DFT results

| crystal | space group | system | method | remark | result | measured |
|---|---|---|---|---|---|---|
| tetragonal zirconium oxide(100) | - | d<sub>slab</sub> = 7.2 Å | PBE | doubtful: it includes the strain energy of another functional's geometry | specific surface energy 0.97 J/m2 | ZrO2 (tetragonal, P42/nmc): mean surface energy 0.9 J/m² (nanostructure, surface enthalpy, nanocrystalline samples, area from XRD crystallite size, oxide melt solution calorimetry) |
| AgFeAs (silver iron arsenide) | No. 129 | (001) surface, d<sub>slab</sub> = 18.3 Å | revPBE | doubtful: it includes the strain energy of another functional's geometry | specific surface energy 0.55 J/m2 | - |
| BiSbTe<sub>3</sub> | No. 160 | isolated sheet, number of layers: 2 | PBE+D3(BJ) | - | calculated minimum vertical band gap 0.493 eV | - |
| BiSbSeTe<sub>2</sub> | No. 8 | neutral selenium monovacancy (V<sub>Se</sub>) (6-fold site), 30-atom cell, chemical potentials of the pure elements | r2SCAN+D3(BJ) | - | E<sub>f</sub> 2.27 eV | - |